{"formula": "amorphous InGaZnO4 (cooled at 3 K/ps)", "case": "Zn atom (bonded to 4 O; 2.39 Å from the defect) at interstitial H (charge -1; as a hydroxyl; nearest metals Ga at 2.4 Å, In at 2.4 Å, Zn at 2.4 Å, In at 2.7 Å and Ga at 3.4 Å)", "xc": "DFT (r2SCAN)", "remark": "not checked against measurements; a learned potential made the glass; metals trap two of the electrons, and in HSE06 such forms are almost never as stable as charge +1; includes a lasting rearrangement of the glass; without the cell's charged background, about 0.2 eV higher per unit of positive charge; with the core hole its sign may differ", "initial-state Zn 1s core-level binding energy shift relative to the Zn average in the defect-free film [eV]": -0.32, "Zn 1s binding energy shift in the initial-state approximation, relative to the same atom without the defect [eV]": 0.26}
{"formula": "amorphous SiO2 surface bearing 4.1 OH groups per nm²", "case": "reaction Ru(cymene)(chd) → Ru(cymene)* + chd (with further changes of bonds; Ru(cymene)(chd) = (1,3-cyclohexadiene)(p-cymene)ruthenium), 1.45 nm² cell, gas at 10 Pa", "xc": "transition-state theory on optB88-vdW//r2SCAN+rVV10", "remark": "r2SCAN+rVV10 missed its lab check on sticking probabilities; a lower path may exist; one patch of a glass that a learned potential made; other bonds change too; the adsorbed product is no minimum; the products lie above the transition state; the saddle may be that of another motion; the slab has a lower form; with estimated vibrations", "log10 of the net turnover frequency in s⁻¹ at 150 °C, neglecting competing reactions": -8.5, "log10 of the net turnover frequency in s⁻¹ at 250 °C, neglecting competing reactions": -5.2, "log10 of the net turnover frequency in s⁻¹ at 350 °C, neglecting competing reactions": -4.6, "log10 of the net turnover frequency in s⁻¹ at 450 °C, neglecting competing reactions": -4.3}
{"formula": "Ru(tmm)(CO)2 adsorbed on Ru(0001)", "case": "tmm: trimethylenemethane", "xc": "rev-vdW-DF2", "shortest adsorbate-surface Ru-Ru bond length [angstrom]": 2.40, "minimum adsorbate–surface C–Ru distance [angstrom]": 2.01, "minimum adsorbate–surface H–Ru distance [angstrom]": 2.00, "maximum Ru–C bond distance in the adsorbate [angstrom]": 2.19, "longest C-C bond length in the adsorbate [angstrom]": 1.50, "intra-adsorbate C–H bond length [angstrom]": 1.15}
{"formula": "a free-standing (011) film of 8 cation layers cut from polar orthorhombic (Pca21) HfO2", "case": "polar axis c, with 1 × (Cl⁻ added on the positive face and H⁺ added on the negative face) per 37 Å² cell", "xc": "r2SCAN+rVV10", "remark": "not checked against measurements", "cation interlayer distance d_1,2, counted from the positive polar face [angstrom]": 1.394, "cation interlayer distance d_2,3, counted from the positive polar face [angstrom]": 1.962, "cation interlayer distance d_3,4, counted from the positive polar face [angstrom]": 1.722, "cation interlayer distance d_4,5, counted from the positive polar face [angstrom]": 1.820, "cation interlayer distance d_5,6, counted from the positive polar face [angstrom]": 1.738, "cation interlayer distance d_6,7, counted from the positive polar face [angstrom]": 1.861}
{"formula": "P at the Σ13 (510)[001] symmetric tilt grain boundary in bcc Mo", "case": "substituting for Mo 1.3 Å from the boundary plane, one solute atom per 0.76 nm²", "xc": "DFT (r2SCAN)", "remark": "this method missed its lab check", "solute segregation energy, referenced to a substitutional site in bulk Mo (negative values favour segregation) [eV]": -1.93}
{"formula": "otherwise H-covered Ge(001)-2×1", "case": "reaction SiHCl3(g) → SiHCl2* + Cl* (dissociative adsorption) at the two atoms of one dimer (bare Ge and bare Ge), 2.56 nm² cell", "xc": "HSE06-D3(BJ)//r2SCAN+rVV10 with a ωB97M-V cluster correction", "remark": "r2SCAN+rVV10 missed its lab check on barriers", "Ea from the adsorbed state [eV]": 0.47, "transition state energy with respect to the isolated reactants [eV]": -0.04, "Ea,rev [eV]": 1.73, "Ea,overall (largest energy increase from any state to a later one) [eV]": 0.47}
{"formula": "reaction C6F12O(g) → CF3CFC(O)CF2CF3(g) + CF3(g)", "case": "parent molecule: perfluoro(2-methyl-3-pentanone)", "xc": "ωB97M-V//ωB97X-D3(BJ)", "remark": "not checked against measurements", "0 K bond dissociation energy [eV]": 3.43}
{"formula": "Si(111) with one H bonded to every outermost Si atom", "case": "etch step Cl2(g) → Cl (on a further Si) + Cl (on a further Si), with the surface's Si-Si and Si-Si parted (the first reaction of Cl2 near the Si-Si back bond of (*Si)SiCl3; once the site has reacted with 2 HCl), 1.15 nm² cell", "xc": "HSE06-D3(BJ)//r2SCAN+rVV10", "remark": "not checked against measurements", "energy of adsorption before the reaction step (negative if bound) [eV]": -0.29, "product energy with respect to the separated reactants [eV]": -0.81}
{"formula": "a-In-Ga-O (cation ratio In:Ga = 3:1)", "case": "In atom (bonded to 6 O; 3.88 Å from the defect) at interstitial H (charge -1; as a hydroxyl; nearest metals In at 2.6 Å, In at 2.6 Å, In at 2.6 Å, In at 2.8 Å and In at 3.1 Å)", "xc": "LAK on r2SCAN geometries", "remark": "such values missed their lab check, which had only other elements; a learned potential made the glass; it may ionize in a larger cell; metals trap two of the electrons, and in HSE06 such forms are almost never as stable as charge +1; includes a lasting rearrangement of the glass", "C_Q(¹¹⁵In) [MHz]": -74}
{"formula": "bare Ir(111) slab", "case": "C atom (bonded to O and S, and to Ir of the surface) of intact adsorbed COS, coverage 0.98 per nm²", "xc": "PBEsol ΔSCF on r2SCAN+rVV10 geometries", "remark": "not checked against measurements; at best metastable, as a reacted form is lower", "XPS chemical shift of C 1s vs. C bonded to O and S in the free COS molecule, corrected by adding the adsorbate-free surface's work function [eV]": -3.16}
{"formula": "bimolecular gas-phase exchange WCl6 + Al(CH3)3 → W(CH3)Cl5 + Al(CH3)2Cl", "xc": "ωB97X-D3(BJ)", "W–Cl interatomic distance for the bond that reacts in the first reactant [angstrom]": 2.27, "W-Cl Mayer BO (reacting bond, reactant 1)": 1.17, "Hirshfeld atomic charge on tungsten in reactant 1 [e]": 0.57, "internuclear distance of the reacting Al–C bond in the second reactant [angstrom]": 1.96, "Mayer bond order of the reacting Al-C bond in the second reactant": 1.05, "aluminum partial charge in reactant 2 (Hirshfeld scheme) [e]": 0.59}
{"formula": "gas-phase reaction In(NEt2)3 → In(NEt2)2 + NEt2", "xc": "r2SCAN-D4//PBE0-D3(BJ)", "remark": "not checked against measurements", "bond strength as the dissociation enthalpy at T = 298 K [kJ/mol]": 188.7}
{"formula": "clean (-111) face of ZrO2 in the monoclinic phase", "case": "surface Zr atom (bonded to 6 O, and to N of the adsorbate; 0.9 Å below the adsorbate-free surface's top heavy atom; one of 2 alike) beside intact adsorbed HfCp(NMe2)3, coverage 0.75 per nm²", "xc": "r2SCAN ΔSCF on r2SCAN+rVV10 geometries", "remark": "its lab check passed, but had no case like this; its calibration, in a metal, may not carry over; less sure for a transition metal in a compound", "BE(Zr 3d5/2) relative to E_vac of the surface prior to adsorption (single-line experimental calibration) [eV]": 186.43}
{"formula": "(010) surface of fluorinated β-Ga2O3, 11.6 F atoms/nm²", "case": "reaction Ga* + 3 F* + Htfac(g) → Ga vacancy + GaF2(tfac)(g) + HF(g) (tfac = trifluoroacetylacetonate) at a top Ga atom (originally bonded to 3 F and 2 O), 1.37 nm² cell", "xc": "HSE06-D3(BJ)//r2SCAN+rVV10", "remark": "r2SCAN+rVV10 missed its lab check on which materials etch; the surface is metastable, as it has a lower form", "energy of the overall reaction per atom removed [eV]": 3.44}
{"formula": "orthorhombic Pca2_1 ZrO2 with Gd and Si on 12.5% and 6.25% of the cation sites and compensating V_O on 3.12% of the O sites", "case": "stress-free, one quasi-random Zr26Gd4Si2O62 cell, single domain, axis 1 the long one and 3 along the polarization as counted from fluorite", "xc": "r2SCAN+rVV10", "remark": "not checked against measurements; the polar phase is strongly distorted", "elastic tensor component C11 [GPa]": 290, "elastic tensor component C22 [GPa]": 355, "elastic tensor component C33 [GPa]": 342, "elastic tensor component C23 [GPa]": 119, "elastic tensor component C13 [GPa]": 103, "elastic tensor component C12 [GPa]": 122}
{"formula": "adsorbed lithium atom on the Al/Li-terminated (110) facet of Al3Li in the cubic L1_2 phase", "case": "top atoms shifted to the lowest form found in the cut's own cell", "xc": "RPBE + transition-state theory with r2SCAN vibrations", "remark": "the same calculation in r2SCAN missed its lab check on pure metals' adatoms; this form of the face wouldn't be stable in equilibrium", "decimal logarithm of the defect diffusivity in cm²/s for surface migration along [001] at 300 °C": -6.3}
{"formula": "the gas-phase dissociation IrBr(CO)2⁺ → Ir(CO)2 + Br⁺", "xc": "ωB97M-V//ωB97X-D3(BJ)", "remark": "not checked against measurements; includes a large, rough spin-orbit shift", "ΔE_diss(0 K) [eV]": 5.74}
{"formula": "Sn adatom on free-standing 1H-WSe2 monolayer with a W monovacancy", "xc": "rev-vdW-DF2 on r2SCAN+rVV10 geometries", "remark": "the same calculation in r2SCAN+rVV10 missed its lab check", "binding strength at the deepest site, measured from the isolated atom (positive if bound) [eV]": 4.29, "energy at the penetration transition state, referenced to the free atom [eV]": -2.41, "relative energy of the deepest site (zero: adatom on pristine sheet) [eV]": -3.32, "ΔETS for passing through the sheet (ref. adatom on pristine sheet) [eV]": -1.44}
{"formula": "Sc/Ta co-substituted Pca2₁ Hf0.5Zr0.5O2 (Sc on 12.5% of cation sites, Ta on 12.5% of cation sites)", "case": "stress-free, one quasi-random Hf12Zr12Sc4Ta4O64 cell, uniform polarization reversal with the polar and spacer layers swapping roles", "xc": "DFT (PBEsol)", "remark": "the same calculation in r2SCAN+rVV10 missed its lab check; another path to the same state is lower; real films switch at far lower fields", "Ec,int from the path's maximum slope, forward direction [MV/cm]": 13.5, "ideal coercive field from the steepest point of the switching energy profile, backward [MV/cm]": 14.1}
{"formula": "the reaction SiF4* → SiF3* + F* on Si-terminated Mo3Si(110)", "xc": "r2SCAN+rVV10//rev-vdW-DF2", "remark": "the same calculation in rev-vdW-DF2 missed its lab check", "forward barrier Ea,fwd, referenced to the adsorbed reactant [eV]": 0.80, "transition-state energy relative to the gas-phase reactant [eV]": 0.52}
{"formula": "reaction of adsorbed N,N'-dimethylacetamidinate with adsorbed CH3CH2OH to give adsorbed N,N'-dimethylacetamidine and adsorbed CH3CH2O on Cu(111)", "case": "HMe-amd: N,N'-dimethylacetamidine, Me-amd: N,N'-dimethylacetamidinate", "xc": "rev-vdW-DF2", "breaking O-H bond distance at the TS [angstrom]": 1.19, "N-H separation at the saddle point for the nascent bond [angstrom]": 1.29, "absolute value of the transition-state imaginary frequency, frozen slab [1/cm]": 582, "transition-state net Bader charge of the adsorbate [e]": -0.56, "ZPVE correction to the forward barrier height [eV]": -0.09}
{"formula": "NiSi", "sg": "Pnma", "case": "dissolved Pd, rich limits set by the pure elements or spontaneous vacancies, ignoring other compounds", "xc": "DFT (r2SCAN)", "remark": "this method missed its lab check; may not be converged with the cell's size; this route is in doubt", "Q (V_Si mechanism, equilibrium, Ni-rich, from the most stable site) [eV]": 1.99, "activation energy for Si-vacancy-mediated diffusion at equilibrium under Si-rich conditions, referenced to the most stable site [eV]": 4.82}
{"formula": "amorphous Al2O3 with 7.2 OH per nm²", "case": "MoO2Cl2 adsorbed on a full inhibitor layer of butyltrihydroxysilane (bound by Si(nBu)(OH)3 + OH* → SiC4H11O3* + H2O; 3.6 per nm²), 1.11 nm² cell", "xc": "optB88-vdW//r2SCAN+rVV10", "remark": "not checked against measurements; includes a rearrangement of the surface; one patch of a glass that a learned potential made; the slab has a lower form", "adsorption energy of the intact molecule, negative when bound [eV]": -0.71}
{"formula": "a-In-Zn-O (cation ratio In:Zn = 1:1)", "case": "O atom (neighbours Zn at 1.94 Å (which has 3 O), Zn at 2.03 Å (4 O), Zn at 2.04 Å (4 O), In at 2.10 Å (5 O); 1.7 Å from the defect) at an O vacancy (charge +2; the missing O was bonded to 1 In and 3 Zn; nearest metals Zn at 2.0 Å, Zn at 2.2 Å, Zn at 2.5 Å, In at 2.6 Å and Zn at 3.4 Å), 1 eV broadening, energy scale calibrated to ZnO's measured peak", "xc": "r2SCAN with half a core hole", "remark": "not checked against measurements; a learned potential made the glass", "oxygen K-edge photoabsorption cross section at peak 1 of 3 [Mb]": 1.17, "O K-edge absorption cross section at the 2nd of 3 peaks [Mb]": 1.13, "absolute height of the 3rd of 3 oxygen K-edge absorption peaks [Mb]": 0.72}